Computed values

crystal  space group  functional  result
BiZnSr2P  Cmc21  r2SCAN+rVV10  NN Zn–P separation 2.52 angstrom; NN Sr–P separation 2.95 angstrom; NN Zn–Bi separation 2.96 angstrom
Rh4Lu5Ge10  P4/mbm  r2SCAN  NN Rh–Ge separation 2.41 angstrom; d_NN(Ge–Ge) 2.43 angstrom; NN Lu–Ge separation 2.87 angstrom
Na4Ru(NO2)6·H2O  C2/c  r2SCAN  NN H–O separation 0.97 angstrom; NN N–O separation 1.24 angstrom; NN Ru–N separation 2.05 angstrom; NN Na–O separation 2.34 angstrom
Rb(H2SeO3)(HSeO3)  P212121  r2SCAN  NN H–O separation 1.01 angstrom; NN Se–O separation 1.65 angstrom; NN Rb–O separation 2.90 angstrom
IrFe2Cr  I4/mmm  r2SCAN  NN Cr–Ir separation 2.64 angstrom; d_NN(Fe–Fe) 2.64 angstrom
Pr2LaK3Te6  C2/m  r2SCAN+rVV10  NN Pr–Te separation 3.21 angstrom; NN La–Te separation 3.23 angstrom; NN K–Te separation 3.49 angstrom
Ag2Ba3P4  C2/m  r2SCAN+rVV10  d_NN(P–P) 2.29 angstrom; NN Ag–P separation 2.51 angstrom; NN Ba–P separation 3.17 angstrom
BiCoY4  P21/c  r2SCAN  NN Y–Co separation 2.81 angstrom; NN Y–Bi separation 3.17 angstrom